Simulation summary

compound  symmetry  method  largest spin moment on one atom [μB]
HCrO2  No. 9  WC  2.701